With AM05, we obtain for Cd substituting for Mo in cubic perovskite BaMoO3 (space group Pm-3m) (1 in 8) a DOS near EF (about ±0.4 eV) of 0.366 states/eV per atom.